Calculated properties

Formula & Space group & Functional & Remark & Result \\
\hline
tetragonal HfTiGe2 & P4/mmm, #123 & PET-OMat-S (machine-learned potential) & without LO-TO splitting & ω_max(Γ) 249 1/cm \\
alpha-Ta2C & P-3m1 & rev-vdW-DF2 & - & minimum optical phonon frequency ω_min at the Γ point (imaginary modes negative) 126.2 1/cm \\
cubic Na7LiS4 & P-43m, #215 & DFT (r2SCAN) & doubtful & harmonic average of the effective mass of holes over crystal directions 1.077 mₑ \\
ZrTa2C3 & P-3m1 & PET-OMat-S (machine-learned potential) & - & E_f -0.77 eV per atom \\